Computed values

When the $\mathrm{Si_{Hf}}$ defect in monoclinic hafnia (spin state with total moment 1 μB for defect charge +1 and 0 μB for defect charge 0) is calculated with HSE06, the mass-weighted displacement ΔQ between the charge states (+1/0) is 3.43 amu^½ Å and the largest displacement of an atom between the charge states (+1/0) is 0.30 Å.